At the r2SCAN+rVV10 level, Ni2VSe3 (P21/m) shows a mean net atomic charge of Ni from Bader analysis of 0.17 e, a mean net atomic charge of V from Bader analysis of 1.32 e and a mean net atomic charge of Se from Bader analysis of -0.55 e.
At the r2SCAN+U level, AgCuPtO<sub>4</sub> (Imma) shows a mean net atomic charge of Ag from Bader analysis of 0.82 e, a mean net atomic charge of Cu from Bader analysis of 1.20 e, a mean net atomic charge of Pt from Bader analysis of 1.69 e and a mean net atomic charge of O from Bader analysis of -0.93 e.
According to DFT-r2SCAN, MnNiSi<sub>2</sub> (P2<sub>1</sub>) has a mean net atomic charge of Mn from Bader analysis of 0.11 e, a mean net atomic charge of Ni from Bader analysis of -0.42 e and a mean net atomic charge of Si from Bader analysis of 0.15 e.
At the DFT-r2SCAN level, YAl<sub>7</sub>N<sub>8</sub> (Cm) shows a mean net atomic charge of Y from Bader analysis of 1.94 e, a mean net atomic charge of Al from Bader analysis of 2.47 e and a mean net atomic charge of N from Bader analysis of -2.41 e.
At the DFT-r2SCAN level, Ta<sub>3</sub>P<sub>6</sub>TeO<sub>24</sub> (R3) shows a mean net atomic charge of Ta from Bader analysis of 3.05 e, a mean net atomic charge of P from Bader analysis of 3.91 e, a mean net atomic charge of Te from Bader analysis of 2.69 e and a mean net atomic charge of O from Bader analysis of -1.47 e.
At the r2SCAN+rVV10 level, BaYCuTe2S (Cmcm) shows a mean net atomic charge of Ba from Bader analysis of 1.41 e, a mean net atomic charge of Y from Bader analysis of 1.89 e, a mean net atomic charge of Cu from Bader analysis of 0.28 e, a mean net atomic charge of Te from Bader analysis of -1.15 e and a mean net atomic charge of S from Bader analysis of -1.29 e.
At the r2SCAN+rVV10 level, Rb2Cu2ZrTe4 (C222) shows a mean net atomic charge of Rb from Bader analysis of 0.79 e, a mean net atomic charge of Cu from Bader analysis of 0.13 e, a mean net atomic charge of Zr from Bader analysis of 1.64 e and a mean net atomic charge of Te from Bader analysis of -0.87 e.
At the DFT-r2SCAN level, La<sub>2</sub>Ag<sub>2</sub>Ga (C2/m) shows a mean net atomic charge of La from Bader analysis of 1.35 e, a mean net atomic charge of Ag from Bader analysis of -1.02 e and a mean net atomic charge of Ga from Bader analysis of -0.67 e.
According to DFT-r2SCAN, Rh<sub>5</sub>Pt (Amm2) has a mean net atomic charge of Rh from Bader analysis of 0.05 e and a mean net atomic charge of Pt from Bader analysis of -0.26 e.
At the DFT-r2SCAN level, Ca<sub>2</sub>Pd<sub>3</sub>AgSb<sub>4</sub> (P-4m2) shows a mean net atomic charge of Ca from Bader analysis of 1.47 e, a mean net atomic charge of Pd from Bader analysis of -0.71 e, a mean net atomic charge of Ag from Bader analysis of -0.22 e and a mean net atomic charge of Sb from Bader analysis of -0.15 e.
At the DFT-r2SCAN level, PrPdSb (P6<sub>3</sub>/mmc) shows a mean net atomic charge of Pr from Bader analysis of 1.64 e, a mean net atomic charge of Pd from Bader analysis of -0.86 e and a mean net atomic charge of Sb from Bader analysis of -0.79 e.
At the DFT-r2SCAN level, CaPtGa<sub>3</sub> (Cmcm) shows a mean net atomic charge of Ca from Bader analysis of 1.43 e, a mean net atomic charge of Pt from Bader analysis of -1.40 e and a mean net atomic charge of Ga from Bader analysis of -0.01 e.
According to DFT-r2SCAN, Y<sub>3</sub>PdSi<sub>3</sub> (C2/m) has a mean net atomic charge of Y from Bader analysis of 1.58 e, a mean net atomic charge of Pd from Bader analysis of -1.08 e and a mean net atomic charge of Si from Bader analysis of -1.22 e.
At the r2SCAN+rVV10 level, CsK<sub>2</sub>Sb<sub>2</sub>Br<sub>9</sub> (P-3m1) shows a mean net atomic charge of Cs from Bader analysis of 0.87 e, a mean net atomic charge of K from Bader analysis of 0.90 e, a mean net atomic charge of Sb from Bader analysis of 1.41 e and a mean net atomic charge of Br from Bader analysis of -0.61 e.
According to DFT-r2SCAN, CsHgF<sub>6</sub> (C2/m) has a mean net atomic charge of Cs from Bader analysis of 0.96 e, a mean net atomic charge of Hg from Bader analysis of 2.05 e and a mean net atomic charge of F from Bader analysis of -0.50 e.
At the DFT-r2SCAN level, TlAlSn<sub>2</sub>F<sub>8</sub> (P-1) shows a mean net atomic charge of Tl from Bader analysis of 0.89 e, a mean net atomic charge of Al from Bader analysis of 2.64 e, a mean net atomic charge of Sn from Bader analysis of 1.61 e and a mean net atomic charge of F from Bader analysis of -0.84 e.
According to r2SCAN+U, Fr<sub>2</sub>NpF<sub>6</sub> (P-3m1) has a mean net atomic charge of Fr from Bader analysis of 0.95 e, a mean net atomic charge of Np from Bader analysis of 2.75 e and a mean net atomic charge of F from Bader analysis of -0.78 e.
According to DFT-r2SCAN, Mn<sub>2</sub>Ir<sub>9</sub>Zn (P4/mmm) has a mean net atomic charge of Mn from Bader analysis of 1.03 e, a mean net atomic charge of Ir from Bader analysis of -0.31 e and a mean net atomic charge of Zn from Bader analysis of 0.73 e.
At the DFT-r2SCAN level, SrMoMnP<sub>2</sub> (I-4m2) shows a mean net atomic charge of Sr from Bader analysis of 1.44 e, a mean net atomic charge of Mo from Bader analysis of 0.57 e, a mean net atomic charge of Mn from Bader analysis of 0.65 e and a mean net atomic charge of P from Bader analysis of -1.33 e.
According to DFT-r2SCAN, MgPdAuGa (Pmmm) has a mean net atomic charge of Mg from Bader analysis of 1.63 e, a mean net atomic charge of Pd from Bader analysis of -0.84 e, a mean net atomic charge of Au from Bader analysis of -1.17 e and a mean net atomic charge of Ga from Bader analysis of 0.38 e.
At the r2SCAN+rVV10 level, C<sub>21</sub>H<sub>19</sub>N<sub>3</sub>O<sub>4</sub> (P1) shows a mean net atomic charge of C from Bader analysis of 0.31 e, a mean net atomic charge of H from Bader analysis of 0.11 e, a mean net atomic charge of O from Bader analysis of -1.21 e and a mean net atomic charge of N from Bader analysis of -1.31 e.
According to DFT-r2SCAN, Ti<sub>2</sub>NiAs<sub>2</sub> (P6<sub>3</sub>/mmc) has a mean net atomic charge of Ti from Bader analysis of 1.45 e, a mean net atomic charge of Ni from Bader analysis of -0.42 e and a mean net atomic charge of As from Bader analysis of -1.23 e.
At the r2SCAN+U level, Tl<sub>2</sub>Np<sub>2</sub>O<sub>7</sub> (C2/m) shows a mean net atomic charge of Tl from Bader analysis of 0.83 e, a mean net atomic charge of Np from Bader analysis of 2.85 e and a mean net atomic charge of O from Bader analysis of -1.05 e.
According to DFT-r2SCAN, Sr3Pd2Ga2 (Pbcm) has a mean net atomic charge of Sr from Bader analysis of 1.28 e, a mean net atomic charge of Pd from Bader analysis of -1.20 e and a mean net atomic charge of Ga from Bader analysis of -0.73 e.
At the DFT-r2SCAN level, Gd<sub>2</sub>RhAl<sub>3</sub> (P6<sub>3</sub>/mmc) shows a mean net atomic charge of Gd from Bader analysis of 1.24 e, a mean net atomic charge of Rh from Bader analysis of -2.96 e and a mean net atomic charge of Al from Bader analysis of 0.16 e.
According to DFT-r2SCAN, Sc<sub>4</sub>Zr<sub>2</sub>Ge<sub>3</sub>C<sub>3</sub> (C2/c) has a mean net atomic charge of Sc from Bader analysis of 1.65 e, a mean net atomic charge of Zr from Bader analysis of 1.77 e, a mean net atomic charge of Ge from Bader analysis of -1.18 e and a mean net atomic charge of C from Bader analysis of -2.19 e.
At the r2SCAN+rVV10 level, KTlSe (P2<sub>1</sub>/m) shows a mean net atomic charge of K from Bader analysis of 0.79 e, a mean net atomic charge of Tl from Bader analysis of 0.33 e and a mean net atomic charge of Se from Bader analysis of -1.12 e.
According to DFT-r2SCAN, Sc<sub>4</sub>Rh<sub>2</sub>Pd (R-3m) has a mean net atomic charge of Sc from Bader analysis of 1.50 e, a mean net atomic charge of Rh from Bader analysis of -2.28 e and a mean net atomic charge of Pd from Bader analysis of -1.44 e.
At the DFT-r2SCAN level, Rh<sub>2</sub>GaAs (P2<sub>1</sub>/c) shows a mean net atomic charge of Rh from Bader analysis of -0.34 e, a mean net atomic charge of Ga from Bader analysis of 0.57 e and a mean net atomic charge of As from Bader analysis of 0.12 e.
At the DFT-r2SCAN level, NbRhCu (I4mm) shows a mean net atomic charge of Nb from Bader analysis of 1.29 e, a mean net atomic charge of Rh from Bader analysis of -0.95 e and a mean net atomic charge of Cu from Bader analysis of -0.35 e.
At the DFT-r2SCAN level, Pd<sub>3</sub>VS<sub>4</sub> (P-43m) shows a mean net atomic charge of Pd from Bader analysis of 0.26 e, a mean net atomic charge of V from Bader analysis of 1.45 e and a mean net atomic charge of S from Bader analysis of -0.56 e.
At the r2SCAN+U+rVV10 level, CuRe2(NH3)4O8 (P-1) shows a mean net atomic charge of Cu from Bader analysis of 1.14 e, a mean net atomic charge of Re from Bader analysis of 2.92 e, a mean net atomic charge of O from Bader analysis of -0.95 e, a mean net atomic charge of N from Bader analysis of -1.16 e and a mean net atomic charge of H from Bader analysis of 0.44 e.